At the PBEsol level, Ag2InGaSSe3 in P1, no. 1 shows a V/N of 24.8 A^3/atom.

At the r²SCAN level, MnCu in P4/mmm shows a V/N of 12.9 A^3/atom.

At the SevenNet-l3i5 (machine-learned potential) level, InAl4N2P3 in R3m, no. 160 (biaxially strained by +2% in the (10-10) plane) shows a V/N of 17.8 A^3/atom.

According to r²SCAN, Cu3Rh in P63/mmc has a V/N of 12.1 A^3/atom.